Calculated properties

Compound & System & Functional & Strain-induced change in total energy [meV per atom] & Uniaxial stress (+ tensile, − compressive) [GPa] \\
\hline
2H-InAs & uniaxially strained by +2% along [0001] & optB88-vdW & 3.063 & 1.691 \\